compound	case	functional	remark	reaction energy without zero-point or thermal corrections [eV]	free energy of reaction, ΔG$_r$, at 200 °C and a partial pressure of 1 bar for each gas [eV]	free energy of reaction, ΔG$_r$, at 300 °C and a partial pressure of 1 bar for each gas [eV]	free energy of reaction, ΔG$_r$, at 400 °C and a partial pressure of 1 bar for each gas [eV]
reaction Ir(CH2CHCHCH2)Cp(g) + 1/4 N2H4(g) → Ir(s) + CpH(g) + CH2CHCHCH2(g) + 1/4 N2(g)	-	RPBE//rev-vdW-DF2	this method missed its lab check, putting depositions too far uphill	-0.75	-1.72	-1.90	-2.08
reaction Ru(dmbd)(CO)3(g) → Ru(s) + dmbd(g) + 3 CO(g)	dmbd: 2,3-dimethylbutadiene	RPBE//rev-vdW-DF2	this method missed its lab check, putting depositions too far uphill	2.47	0.16	-0.28	-0.71
reaction 7/2 [Al(N(CH3)2)3]2(g) + TiF4(g) → Al3Ti(s) + 4 Al(N(CH3)2)2F(g) + 13 CH3NCH2(g) + 13/2 H2(g)	-	rev-vdW-DF2	this method missed its lab check, putting depositions too far uphill	24.19	6.95	3.88	0.80
reaction Nb(N(CH3)2)5(g) + 19/2 SiH2Cl2(g) → NbSi2(s) + 4 SiHCl3(g) + 7/2 SiCl2(g) + 5 HCN(g) + 10 H2(g) + 5 CH4(g)	-	r2SCAN+rVV10//rev-vdW-DF2	this method missed its lab check, putting depositions too far uphill	11.73	-0.97	-3.26	-5.55